Calculated properties

* (010)-oriented double perovskite WZnSr2O6 surface (P21/c, no. 14), 8.5-Å-thick slab: PBE surface formation energy 0.94 J m-2
* (0001)-oriented Ga3Ni2 surface (P-3m1, no. 164), 4.9-Å-thick slab: PET-OMat-S (machine-learned potential) surface formation energy 1.24 J m-2
* CsSrBr3 (Pnma), (001) surface, 4.0 Å film: SevenNet-l3i5 (machine-learned potential) surface formation energy 0.17 J m-2
* RuNiGaAl (P4mm), (110) surface, 8.4 Å film: PBE (remark: doubtful: it includes the strain energy of another functional's geometry) surface formation energy 1.59 J m-2
* (11-20)-oriented ordered Sc0.5Al0.5N surface (R-3m, no. 166), 9.1-Å-thick slab: PBEsol surface formation energy 2.81 J m-2
* (0001)-oriented hexagonal close-packed Y surface, 13.9-Å-thick slab: WC (remark: doubtful: it includes the strain energy of another functional's geometry) surface formation energy 1.10 J m-2
* (100)-oriented Ga2AlP3 surface (Cmc21, no. 36), 5.8-Å-thick slab: rSCAN (remark: doubtful: it includes the strain energy of another functional's geometry) surface formation energy 0.85 J m-2
* (110)-oriented ThS surface (Fm-3m, no. 225), 6.0-Å-thick slab: r2SCAN surface formation energy 1.28 J m-2
* (110)-oriented full-Heusler SnFe2Ti surface, 8.4-Å-thick slab: SevenNet-0 (machine-learned potential) surface formation energy 1.52 J m-2
* TaNbSi (P3m1), (11-20) surface, 6.7 Å film: MACE-MPA-0 (machine-learned potential) surface formation energy 1.14 J m-2
* (11-20)-oriented delafossite CoPdO2 surface (R-3m, no. 166), 7.0-Å-thick slab: PBE (remark: doubtful: it includes the strain energy of another functional's geometry) surface formation energy 1.48 J m-2
* (100)-oriented AlCoPt surface (I4mm, no. 107), 5.5-Å-thick slab: LDA (remark: doubtful: it includes the strain energy of another functional's geometry) surface formation energy 2.19 J m-2
* (100)-oriented Ir5Ru surface (C2/m, no. 12), 4.4-Å-thick slab: PET-MAD-S 1.6 (machine-learned potential) surface formation energy 2.50 J m-2
* (001)-oriented GaLiO2 surface (P41212, no. 92), 4.8-Å-thick slab: SevenNet-l3i5 (machine-learned potential) surface formation energy 1.30 J m-2
* ZrSnS4 (Imma), (110) surface, 7.6 Å film: r2SCAN (remark: doubtful: it includes the strain energy of another functional's geometry) surface formation energy 0.43 J m-2
* (110)-oriented AlZnPdSc surface (F-43m, no. 216), 9.0-Å-thick slab: LDA (remark: doubtful: it includes the strain energy of another functional's geometry) surface formation energy 1.78 J m-2
* (0001)-oriented BiLi3 surface (P63/mmc, no. 194), 4.2-Å-thick slab: SCAN (remark: doubtful: it includes the strain energy of another functional's geometry) surface formation energy 0.40 J m-2
* (010)-oriented AuPtLa2 surface (Amm2, no. 38), 3.9-Å-thick slab: PBEsol surface formation energy 1.00 J m-2
* (0001)-oriented Ag3Li surface (P63/mmc, no. 194), 11.7-Å-thick slab: PET-MAD-S 1.6 (machine-learned potential) surface formation energy 0.78 J m-2
* PtSb2 (P-3m1), (10-10) surface, 6.9 Å film: PBE+D3(BJ)-ATM+SOC (remark: doubtful: it includes the strain energy of another functional's geometry) surface formation energy 0.97 J m-2
* (0001)-oriented corundum-type In2O3 surface (R-3c, no. 167), 9.8-Å-thick slab: PBE surface formation energy 1.04 J m-2
* Ru2Si (Pnma), (001) surface, 11.1 Å film: MACE-MPA-0 (machine-learned potential) surface formation energy 2.38 J m-2
* C49 HfSi2 (Cmcm), (001) surface, 9.1 Å film: PBEsol surface formation energy 1.73 J m-2
* (111)-oriented cubic Mg2Ge surface, 7.3-Å-thick slab: PBE (remark: doubtful: it includes the strain energy of another functional's geometry) surface formation energy 0.57 J m-2
* (11-20)-oriented ordered CdS0.8Se0.2 surface (R3m, no. 160), 4.2-Å-thick slab: PW91 (remark: doubtful: it includes the strain energy of another functional's geometry) surface formation energy 0.33 J m-2
* W2Ag (Fmmm), (001) surface, 20.8 Å film: LDA surface formation energy 4.17 J m-2
* MnVN2 (R-3m), (11-20) surface, 7.2 Å film: revPBE (remark: doubtful: it includes the strain energy of another functional's geometry) surface formation energy 1.36 J m-2
* (110)-oriented ordered Hf0.5Zr0.5O2 surface (I41/a, no. 88), 7.2-Å-thick slab: LDA (remark: doubtful: it includes the strain energy of another functional's geometry) surface formation energy 1.41 J m-2
* (100)-oriented orthorhombic PtSi surface (Pnma, no. 62), 8.4-Å-thick slab: PET-MAD-S 1.6 (machine-learned potential) surface formation energy 1.52 J m-2
* TiVO4 (P-421m), (100) surface, 6.8 Å film: PET-OMat-S (machine-learned potential) surface formation energy 0.75 J m-2
* (11-20)-oriented IrRu surface (P-6m2, no. 187), 8.1-Å-thick slab: PBEsol surface formation energy 3.75 J m-2
* monoclinic AlNbO4 (C2/m), (001) surface, 12.4 Å film: SevenNet-l3i5 (machine-learned potential) surface formation energy 0.68 J m-2